Computed values

Nb3Co2RuSi3 in Amm2 was studied in r2SCAN, where its density of states within about 0.4 eV of the Fermi level equals 0.638 states/eV per atom, its spin polarisation near the Fermi level equals -0.85 %, its largest spin moment on one atom equals 0.644 μB and its energy of mixing from NbRuSi and NbCoSi in the P-62m structure equals -2.537 meV/atom.
Within r2SCAN, a Cu dopant on a Rh site (next to 7 Mg, 6 Rh and 1 V) in Mg3VRh4 in No. 166 (1 out of 16) is found to have a density of states within about 0.4 eV of the Fermi level of 0.428 states/eV per atom.
Within r2SCAN+SOC, CaTa2Ru3 in No. 123 is found to have a density of states within about 0.4 eV of the Fermi level of 0.496 states/eV per atom.
MgSnIn4S8 in No. 160 was studied in AM05, where its density of states within about 0.4 eV of the Fermi level equals 0.182 states/eV per atom.
Within r2SCAN+rVV10, a neutral missing Hf atom in Hf2MnIr in No. 225 (simulation box of 32 atoms) is found to have a density of states within about 0.4 eV of the Fermi level of 0.670 states/eV per atom.
Cl substituting for C (site 3 of 4) in HfTa5C6 in P4/mmm (1 in 24) was studied in SOGGA, where its density of states within about 0.4 eV of the Fermi level equals 0.291 states/eV per atom.
VSnS2Se2 in No. 164 was studied in LDA, where its density of states within about 0.4 eV of the Fermi level equals 0.417 states/eV per atom, its spin polarisation near the Fermi level equals 23.44 % and its largest spin moment on one atom equals 0.746 μB.
Within r2SCAN, a neutral Sr vacancy in SrPdRhGe2 in I-4m2 (25-atom cell) is found to have a density of states within about 0.4 eV of the Fermi level of 0.553 states/eV per atom.
Within r2SCAN, neutral Zn on the Y site (14-fold site) in Y3RhZn2 in No. 123 (simulation box of 24 atoms) is found to have a density of states within about 0.4 eV of the Fermi level of 0.620 states/eV per atom.
A neutral Ni vacancy (site 2 of 2) in Ni6InSb in P-6m2 (24-atom cell) was studied in r2SCAN, where its density of states within about 0.4 eV of the Fermi level equals 0.886 states/eV per atom.
Zr2PdGe2 in No. 12 was studied in r2SCAN+D3(BJ), where its density of states within about 0.4 eV of the Fermi level equals 0.446 states/eV per atom.
Within PBEsol, a neutral missing Fe atom (next to 10 Fe and 4 Pd) in MnFe5Pd2 in No. 47 (simulation box of 32 atoms) is found to have a density of states within about 0.4 eV of the Fermi level of 0.989 states/eV per atom, a spin polarisation near the Fermi level of -35.82 %, a net spin moment of the cell of 68.16 μB and a largest spin moment on one atom of 3.371 μB.
Within OFR2, Hg substituting for Ga (10-fold site) in La3Ga3Al8 in Immm (1 in 9) is found to have a density of states within about 0.4 eV of the Fermi level of 0.335 states/eV per atom.
A Pt dopant on an Os site in C15 ThOs2 (1 out of 16) was studied in PBEsol, where its density of states within about 0.4 eV of the Fermi level equals 0.961 states/eV per atom.
Si substituting for Ga in GaAl2C in P63/mmc (25% Si) was studied in HSE06, where its density of states within about 0.4 eV of the Fermi level equals 0.155 states/eV per atom.
Within GAM, PtZn7 in No. 225 is found to have a density of states within about 0.4 eV of the Fermi level of 0.251 states/eV per atom.